Computed values

According to B2GP-PLYP-D3(BJ)//ωB97X-D3(BJ), the electron-induced loss of a singly charged fluorine cation from gas-phase MoFCl leaving neutral MoCl and 2 free electrons (remark: not checked against measurements) has a thermochemical threshold at 0 K of 22.47 eV.

According to r2SCAN meta-GGA, an O atom (bonded to 1 In and 3 Zn; 3.82 Å from the defect) at an O vacancy holding two H (charge +2; as one H on metal and a hydroxyl; the missing O was bonded to 1 In, 1 Ga and 2 Zn; nearest metals Ga at 1.8 Å, Zn at 2.1 Å, In at 2.5 Å, Zn at 2.9 Å and Zn at 3.5 Å) in amorphous indium gallium zinc oxide with an atomic ratio of In:Ga:Zn = 4:2:3 (remark: not checked against measurements; a learned potential made the glass; without the cell's charged background, about 0.2 eV higher per unit of positive charge; with the core hole its sign may differ) has an O 1s BE shift (initial state only) vs. mean O BE of the defect-free film of 0.04 eV and an initial-state chemical shift of the O 1s XPS binding energy from the same atom's defect-free value of 0.21 eV.

At the r2SCAN+rVV10 level, a surface O atom (bonded to Si, and to Mo of the adsorbate; 0.4 Å below the adsorbate-free surface's top heavy atom) beside the adsorbed product of the step O-MoCl4* + AlHMe2 → O-MoHCl3* + AlMe2Cl (earlier: MoCl5 binds at O-H and loses Cl as HCl) on α-cristobalite SiO2(101) with 4.9 single silanols per nm² (coverage 0.61 per nm²) (remark: the product may have lower forms) shows an O-Si bond distance of 1.67 angstrom and a surface–adsorbate O–Mo bond length of 1.79 angstrom.

According to r2SCAN + Landauer transport, Cl substituting for Si at the (111) twin boundary in MnP-type NiSi (2.63 solute atoms per nm²) (remark: this method missed its lab check on pure metals' clean boundaries; may not be converged) has an increase in resistance-area product over the clean boundary of 0.63 fΩ m², an areal resistance of 2.18 fΩ m², a 1 − T̄ (T̄ = mean electron transmission probability) of 57.2 % and an areal Landauer conductance of 0.2620 ×10¹⁵ S/m².

At the r2SCAN meta-GGA level, the Frank partial of interstitial type in ZnTe (zinc telluride) (F-43m) (partial with b = 1/3⟨111⟩ bounding a (111) stacking fault, ξ ∥ ⟨110⟩, lowest-energy core of those found, dipole supercell with cores 22 Å apart) (remark: not checked against measurements) shows a smallest Zn-Te bond distance at the Zn core of 2.58 angstrom, a maximum Zn–Te bond length at the Zn core of 2.80 angstrom and a Zn–Zn bond distance in the Zn core of 2.35 angstrom.

At the ωB97X-D3(BJ) level, the transition state of the gas-phase silylation SiH3N(CH3)2 + SiHCl3 → SiH3SiCl3 + HN(CH3)2 (singlet path, step 1 of 2) shows an absolute frequency of the imaginary mode of 70 1/cm, a Si–Cl distance for the extra bond between the two reactants of 3.11 angstrom, a Mayer bond order of the additional Si–Cl bond between the two reactants of 0.12 and a Hirshfeld partial charge summed over the first reactant's atoms of 0.51 e.

At the r2SCAN ΔSCF level, a Ga atom (neighbours O at 1.83, 1.83 and 1.86 Å; H at 1.63 Å; nearest metal Zn at 3.09 Å; 1.63 Å from the defect) at an O vacancy holding two H (charge 0; as two H on metals; the missing O was bonded to 1 Ga and 2 Zn; nearest metals Zn at 1.7 Å, Ga at 2.2 Å, Zn at 2.6 Å, Zn at 3.3 Å and Ga at 3.7 Å) in low-density amorphous InGaZnO4 (5.53 g/cm³) (remark: not checked against measurements; a learned potential made the glass; includes a lasting rearrangement of the glass) shows a Ga 2p XPS binding energy shift vs. the mean over Ga atoms in the defect-free film of -0.40 eV.

According to HSE06-D3(BJ)//r2SCAN+rVV10, the ligand transfer F* + Si(CH3)4 → CH3* + SiF(CH3)3, which hands CH3 to a top La atom (originally bonded to 9 F) on LaF3 surface with (0001) orientation (1.33 nm² surface cell) (remark: not checked against measurements; other bonds change too) has a ΔE_rxn (separated reactants → separated products) of 1.33 eV and a ΔE from separated reactants to adsorbed products, prior to desorption of 1.17 eV.